Computed values

(1 1 1) gold surface in Fm-3m, 16.5 Å thick layer / DFT (PBE) (remark: doubtful: it includes the strain energy of another functional's geometry) / surface energy σ 0.58 J/m^2 [experiment: Au (Fm-3m): mean surface energy 1.39 J/m² (at the melting point)]
NbCo3 in P63/mmc / SevenNet-0 (machine-learned potential) / formation energy from the elements -0.17 eV/atom [experiment: NbCo3 (phase not stated): formation enthalpy -14.1 kcal/mol (298 K)]
TiIrO4, (100) film, about 10 Å thick ({110} on the underlying tetragonal axes), with S for the outermost O / DFT (PBE) / WF 6.16 eV
Y2Lu2O3S3 in Pm / DFT (PBEsol) / atomic volume 17.8 Å^3/atom
LiAl5O8 in Pmna, neutral point defect Va_{O} (site 2 of 3), 28-atom supercell, referenced to the pure elements / SevenNet-0 (machine-learned potential) / E_form 7.74 eV
Zn5Se4Te in I-4m2 / SevenNet-l3i5 (machine-learned potential) / atomic volume 24.8 Å^3/atom
(1 0 0) TaMoN2 surface in Imm2, 7.2 Å thick layer / DFT (PBEsol) / near-Fermi-level density of states (DOS, window half-width ≈ 0.2 eV) 0.535 states/eV per atom
(1 0 0) tetragonal potassium hydrogen fluoride surface, 14.0 Å thick layer / PBE0@PBE / theoretical minimum direct band gap 9.777 eV